Computed values

Task: estimate the r²SCAN+U result for nickel indium tin oxide (NiIn$_2$SnO$_6$) (space group R3).
Answer: electron density-of-states effective mass 0.23 m_e, effective density of states in the conduction band at room temperature 2.8e+18 cm⁻³, CB1–CB2 separation within the CBM spin channel 2.40 eV, hole effective mass 8.8 m_e, effective hole mass for density of states calculations 14 m_e and VB effective density of states at room temperature 1.4e+21 cm⁻³

Task: estimate the r2SCAN meta-GGA result for RaHfF6 (space group R-3m).
Answer: electron density-of-states effective mass 0.71 m_e, effective density of states in the conduction band at room temperature 1.5e+19 cm⁻³, energy separation between the two lowest conduction bands 0.48 eV, hole effective mass 3.6 m_e, effective hole mass for density of states calculations 4.5 m_e and VB effective density of states at room temperature 2.4e+20 cm⁻³

Q: What does r²SCAN+rVV10 give for Ba$_2$(CN$_2$)ICl (space group Cm)?
A: The electron density-of-states effective mass is 0.50 m_e, the effective density of states in the conduction band at room temperature is 9e+18 cm⁻³, the energy separation between the two lowest conduction bands is 0.48 eV, the hole effective mass is 12 m_e, the effective hole mass for density of states calculations is 19 m_e and the VB effective density of states at room temperature is 2.1e+21 cm⁻³.

Task: estimate the r2SCAN meta-GGA result for PbNiIO$_6$ (space group P312).
Answer: electron density-of-states effective mass 3.1 m_e, effective density of states in the conduction band at room temperature 1.3e+20 cm⁻³, CB1–CB2 separation within the CBM spin channel 2.08 eV, energy distance to the bottom of the conduction band of opposite spin 0.88 eV, hole effective mass 1.7 m_e and effective hole mass for density of states calculations 1.7 m_e

Q: What does r2SCAN meta-GGA give for sodium copper magnesium fluoride (Na$_2$CuMgF$_6$) (space group P2$_1$/c)?
A: The electron density-of-states effective mass is 4.3 m_e, the effective density of states in the conduction band at room temperature is 2.3e+20 cm⁻³, the CB1–CB2 separation within the CBM spin channel is 0.00 eV, the energy distance to the bottom of the conduction band of opposite spin is 3.48 eV, the hole effective mass is 24 m_e and the effective hole mass for density of states calculations is 18 m_e.

Task: estimate the r²SCAN+rVV10 result for silver beryllium chloride (AgBeCl$_3$) (space group P2$_1$/c).
Answer: electron density-of-states effective mass 0.49 m_e, effective density of states in the conduction band at room temperature 8.6e+18 cm⁻³, energy separation between the two lowest conduction bands 0.68 eV, hole effective mass 12 m_e, effective hole mass for density of states calculations 11 m_e and VB effective density of states at room temperature 9.3e+20 cm⁻³

Q: What does r2SCAN meta-GGA give for orthorhombic Ca₂ThH₈ (space group Immm, No. 71)?
A: The electron density-of-states effective mass is 1.7 m_e, the effective density of states in the conduction band at room temperature is 5.4e+19 cm⁻³, the energy separation between the two lowest conduction bands is 1.53 eV, the hole effective mass is 0.61 m_e, the effective hole mass for density of states calculations is 1.2 m_e and the VB effective density of states at room temperature is 3.1e+19 cm⁻³.

Q: What does r2SCAN meta-GGA give for lanthanum beryllium oxide (La$_2$Be$_2$O$_5$) (space group C2/c)?
A: The electron density-of-states effective mass is 4.1 m_e, the effective density of states in the conduction band at room temperature is 2e+20 cm⁻³, the energy separation between the two lowest conduction bands is 0.22 eV, the hole effective mass is 1.6 m_e, the effective hole mass for density of states calculations is 2.3 m_e and the VB effective density of states at room temperature is 8.7e+19 cm⁻³.

Q: What does r2SCAN meta-GGA give for RbInAs$_2$O$_7$ (space group P$\bar{1}$)?
A: The electron density-of-states effective mass is 0.44 m_e, the effective density of states in the conduction band at room temperature is 7.4e+18 cm⁻³, the energy separation between the two lowest conduction bands is 1.47 eV, the hole effective mass is 35 m_e, the effective hole mass for density of states calculations is 16 m_e and the VB effective density of states at room temperature is 1.7e+21 cm⁻³.

Q: What does r²SCAN+rVV10 give for K$_2$TiAt$_6$ (space group Fm$\bar{3}$m)?
A: The electron density-of-states effective mass is 6.1 m_e, the effective density of states in the conduction band at room temperature is 3.8e+20 cm⁻³, the energy separation between the two lowest conduction bands is 0.00 eV, the hole effective mass is 0.83 m_e, the effective hole mass for density of states calculations is 3.4 m_e and the VB effective density of states at room temperature is 1.6e+20 cm⁻³.

Q: What does r²SCAN+U give for lithium barium cerium oxide (LiBaCeO$_3$) (space group Cmcm)?
A: The electron density-of-states effective mass is 0.64 m_e, the effective density of states in the conduction band at room temperature is 1.3e+19 cm⁻³, the CB1–CB2 separation within the CBM spin channel is 0.75 eV, the effective hole mass for density of states calculations is 28 m_e, the VB effective density of states at room temperature is 3.8e+21 cm⁻³ and the spacing between the uppermost valence band and the next one of like spin is 0.00 eV.

Q: What does r²SCAN+rVV10 give for C32H30Fe2N4O2 (space group P-1)?
A: The electron density-of-states effective mass is 13 m_e, the effective density of states in the conduction band at room temperature is 1.2e+21 cm⁻³, the energy separation between the two lowest conduction bands is 0.01 eV, the effective hole mass for density of states calculations is 21 m_e, the VB effective density of states at room temperature is 2.4e+21 cm⁻³ and the energy separation between the two highest valence bands is 0.00 eV.

Q: What does r²SCAN+rVV10 give for francium lithium lutetium chloride (Fr$_2$LiLuCl$_6$) (space group Fm$\bar{3}$m)?
A: The electron density-of-states effective mass is 3.4 m_e, the effective density of states in the conduction band at room temperature is 1.6e+20 cm⁻³, the energy separation between the two lowest conduction bands is 0.00 eV, the hole effective mass is 2.4 m_e, the effective hole mass for density of states calculations is 9.2 m_e and the VB effective density of states at room temperature is 7e+20 cm⁻³.

Q: What does r²SCAN+U give for MgCrSi$_2$O$_6$ (space group P2$_1$/c)?
A: The electron density-of-states effective mass is 5.4 m_e, the effective density of states in the conduction band at room temperature is 3.2e+20 cm⁻³, the CB1–CB2 separation within the CBM spin channel is 0.00 eV, the hole effective mass is 27 m_e, the effective hole mass for density of states calculations is 17 m_e and the VB effective density of states at room temperature is 1.8e+21 cm⁻³.

Q: What does r2SCAN meta-GGA give for Cs3Pr(PO4)2 (space group P-3m1)?
A: The electron density-of-states effective mass is 0.74 m_e, the effective density of states in the conduction band at room temperature is 1.6e+19 cm⁻³, the energy separation between the two lowest conduction bands is 0.38 eV, the hole effective mass is 9.4 m_e, the effective hole mass for density of states calculations is 17 m_e and the VB effective density of states at room temperature is 1.8e+21 cm⁻³.

Q: What does r2SCAN meta-GGA give for cesium rubidium copper fluoride (Cs$_2$RbCuF$_6$) (space group Fm$\bar{3}$m)?
A: The electron density-of-states effective mass is 39 m_e, the effective density of states in the conduction band at room temperature is 6e+21 cm⁻³, the CB1–CB2 separation within the CBM spin channel is 0.00 eV, the effective hole mass for density of states calculations is 40 m_e, the VB effective density of states at room temperature is 6.4e+21 cm⁻³ and the spacing between the uppermost valence band and the next one of like spin is 0.00 eV.

Task: estimate the r2SCAN meta-GGA result for LiVTeO6 (space group P-31c).
Answer: electron density-of-states effective mass 1.9 m_e, effective density of states in the conduction band at room temperature 6.8e+19 cm⁻³, energy separation between the two lowest conduction bands 0.00 eV, hole effective mass 3.6 m_e, effective hole mass for density of states calculations 14 m_e and VB effective density of states at room temperature 1.3e+21 cm⁻³

Task: estimate the r2SCAN meta-GGA result for Li$_2$EuSiS$_4$ (space group I$\bar{4}$2m).
Answer: electron density-of-states effective mass 0.27 m_e, effective density of states in the conduction band at room temperature 3.6e+18 cm⁻³, CB1–CB2 separation within the CBM spin channel 1.47 eV, energy distance to the bottom of the conduction band of opposite spin 0.19 eV, spacing between the uppermost valence band and the next one of like spin 0.00 eV and ΔE to VB top of opposite spin 2.17 eV

Task: estimate the r²SCAN+U result for radium lanthanum iron oxide (RaLaFeO$_4$) (space group I4mm).
Answer: electron density-of-states effective mass 29 m_e, effective density of states in the conduction band at room temperature 3.8e+21 cm⁻³, CB1–CB2 separation within the CBM spin channel 0.00 eV, hole effective mass 0.83 m_e, effective hole mass for density of states calculations 3.4 m_e and VB effective density of states at room temperature 1.6e+20 cm⁻³

Task: estimate the r²SCAN+U result for Cs2CoTeO6 (space group C2/m).
Answer: electron density-of-states effective mass 8.3 m_e, effective density of states in the conduction band at room temperature 6e+20 cm⁻³, CB1–CB2 separation within the CBM spin channel 0.05 eV, energy distance to the bottom of the conduction band of opposite spin 0.06 eV, hole effective mass 7.1 m_e and effective hole mass for density of states calculations 5.5 m_e

Task: estimate the r²SCAN+rVV10 result for K2Er2HfSe6 (space group C2/m).
Answer: electron density-of-states effective mass 1.0 m_e, effective density of states in the conduction band at room temperature 2.7e+19 cm⁻³, energy separation between the two lowest conduction bands 0.33 eV, hole effective mass 0.63 m_e, effective hole mass for density of states calculations 1.3 m_e and VB effective density of states at room temperature 3.6e+19 cm⁻³

Task: estimate the r²SCAN+rVV10 result for C$_{24}$H$_{28}$Nd$_2$O$_{26}$ (space group P$\bar{1}$).
Answer: electron density-of-states effective mass 14 m_e, effective density of states in the conduction band at room temperature 1.3e+21 cm⁻³, energy separation between the two lowest conduction bands 0.08 eV, hole effective mass 14 m_e, in-plane effective mass of holes 18 m_e and effective hole mass for density of states calculations 7.9 m_e

Task: estimate the r²SCAN+rVV10 result for C$_{12}$H$_8$Hg$_2$I$_4$N$_6$ (space group P$\bar{1}$).
Answer: electron density-of-states effective mass 18 m_e, effective density of states in the conduction band at room temperature 1.9e+21 cm⁻³, energy separation between the two lowest conduction bands 0.49 eV, hole effective mass 1.9 m_e, effective hole mass for density of states calculations 2.6 m_e and VB effective density of states at room temperature 1.1e+20 cm⁻³

Q: What does r²SCAN+rVV10 give for potassium protactinium uranium sulfide (K$_2$PaU$_2$S$_6$) (space group C2/m)?
A: The electron density-of-states effective mass is 0.87 m_e, the effective density of states in the conduction band at room temperature is 2e+19 cm⁻³, the CB1–CB2 separation within the CBM spin channel is 0.18 eV, the energy distance to the bottom of the conduction band of opposite spin is 0.49 eV, the hole effective mass is 12 m_e and the effective hole mass for density of states calculations is 9.7 m_e.